r2SCAN+rVV10 gives the band of the bend of CH bonded to two C and Hf (the 5th highest in wavenumber of 6 such; 4 modes per cell) at the reacting site before the step O-Hf(C5H5)2Cl* + H2O → O-Hf(C5H5)2(OH)* + HCl (earlier: HfCp2Cl2 binds at O-H and loses Cl as HCl) on hydroxylated α-cristobalite SiO₂(101) (single silanols, 4.9 OH/nm²) (1.6 nm² cell) (remark: such values missed their lab check in r2SCAN+rVV10) a harmonic wavenumber (intensity-weighted mean) of 925 cm-1 and a harmonic wavenumber with D in place of H of 746 cm-1.

r2SCAN+rVV10//rev-vdW-DF2 predicts that the PH–MoSi₂(110) adsorption system (tetragonal substrate, molybdenum/silicon surface termination) (remark: the same calculation in rev-vdW-DF2 missed its lab check) has a formation energy (against PH3(g) and H2(g)) of -1.38 eV.

TASK gives a vacant O site near the amorphous Al₂O₃/monolayer WSe₂ interface (4.1 Å into the amorphous Al2O3 from interface 1, at a site bonded to 4 Al) (remark: one site in one model; one charge is only metastable; includes a wider rearrangement of the stack; not converged with the cell's size; an unsure charge correction; a lower structure may be missing; the same calculation in HSE06 missed its lab check) a transition level above valence band of monolayer WSe2 (+2/+1) of 2.63 eV and a transition level above valence band of monolayer WSe2 (+2/0) of 2.01 eV.

HSE06 on r2SCAN geometries predicts that Ar on an interstitial site at the Shockley partial with a 30° angle between Burgers vector and dislocation line in Si [Fd3̄m] (Burgers vector 1/6⟨112⟩, line along ⟨110⟩, glide plane (111), core structure: glide set, with its core atoms paired along the line, one defect per 15.4 Å of line) (remark: the same calculation in r2SCAN missed its lab check) has a binding energy to the dislocation (positive if they attract, charge 0) of 4.03 eV.

r2SCAN+rVV10 gives a top Pd atom (originally bonded to 4 Cl) carrying 1 C2H5 (the surface has 1 Cl fewer) on α-PdCl₂(110) (1.55 nm² cell) a Bader charge of the Pd atom of 0.55 e, a total Bader charge of the ligands of 0.00 e, an outward displacement of the Pd atom of 0.02 Å, a length of the Pd atom's shortest bond to the surface of 2.33 Å and a number of the Pd atom's remaining bonds to the surface of 3.

GGA-PBEsol predicts that a foreign Ru atom on the (111) crystal face of Rh [Fm3̄m] (unreconstructed, with the B step (close-packed, with a triangular microfacet), on the vicinal (332) surface with terraces 12.3 Å wide, one Ru per 8.0 Å of step, with Ru as an adatom on the terrace, in an hcp hollow) has a magnetic moment of Ru of 0.0 μB.

r2SCAN-D4//ωB97X-D3(BJ) predicts that electron-impact ionization of gaseous WCl₅(thf) releasing the atomic ion Cl⁺ and leaving neutral WCl₄(thf), with 2 outgoing electrons (thf: tetrahydrofuran) (remark: not checked against measurements) has a thermochemical threshold energy at 0 K of 16.06 eV.

rev-vdW-DF2 predicts that subsurface interstitial B under the W(110) surface (1.8 B atoms/nm², most stable site up to 2.15 Å deep) has a vibrational frequency of B in the fixed host (lowest of three modes) of 587 cm⁻¹, a vibrational frequency of B in the fixed host (middle of three modes) of 599 cm⁻¹ and a vibrational frequency of B in the fixed host (highest of three modes) of 895 cm⁻¹.